Simulation summary

According to r2SCAN+rVV10, Sr8Sb5S (space group I-4, tetragonal) has a resistivity times mean free path along worst axis of 59.5 ×10⁻¹⁶ Ω m².